Q: What does transition-state theory on HSE06-D3(BJ)//r2SCAN+rVV10 give for the reaction Cl* + Hf(MeCp)2Me(OMe) → Me* + Hf(MeCp)2Cl(OMe) (Hf(MeCp)2Me(OMe) = methoxo(methyl)bis(methylcyclopentadienyl)hafnium) on chlorinated monoclinic HfO2(-111), with 2.3 terminal Cl and 6.9 bridging Cl per nm² (1.31 nm² cell, gas at 10 Pa) (remark: r2SCAN+rVV10 missed its lab check on sticking probabilities; includes the strain of a crowded layer)?
A: The Arrhenius activation energy of the surface reaction starting from the adsorbed state at 250 °C is 1.70 eV, the log10 of the first-order rate constant for reaction of the adsorbed species, in s⁻¹, at 250 °C is -5.7, the log10 of the reverse rate constant in s⁻¹ at 250 °C is -4.2 and the log10 of the reaction probability per impingement at T = 250 °C is -16.2.

Task: estimate the transition-state theory on ωB97M-V//r2SCAN+rVV10 result for the reaction O-H* + MoO2Cl2 → O-MoO2Cl* + HCl at a full inhibitor layer of phenol (bound by phenol + OH* → C6H5O* + H2O; 4.1 per nm²), less one molecule per cell, on amorphous SiO2 with 4.1 OH per nm² (1.45 nm² cell, gas at 10 Pa) (remark: not checked against measurements; one patch of a glass that a learned potential made; the slab has a lower form; with estimated vibrations).
Answer: Arrhenius activation energy of the surface reaction starting from the adsorbed state at 400 °C 1.39 eV, log10 of the first-order rate constant for reaction of the adsorbed species, in s⁻¹, at 400 °C 1.3, log10 of the reverse rate constant in s⁻¹ at 400 °C 11.0 and log10 of the reaction probability per impingement at T = 400 °C -11.7

Task: estimate the transition-state theory on optB88-vdW//r2SCAN+rVV10 result for the reaction [C5H9O2]* + Mo(CO)6 → [C5H9O2]Mo(CO)5* + CO at a full inhibitor layer of pivalic acid (bound by tBuCOOH → C5H9O2* + ½ H2; 3.9 per nm²) on clean TiN(100) surface (cell footprint 1.78 nm², gas pressure set to 10 Pa) (remark: not checked against measurements; from a constrained structure, not a true saddle; its electronic state is in doubt; the reference layer relaxed to a lower form; with estimated vibrations).
Answer: Arrhenius activation energy of the surface reaction starting from the adsorbed state at 250 °C 5.61 eV and log10 of the first-order rate constant for reaction of the adsorbed species, in s⁻¹, at 250 °C -43.5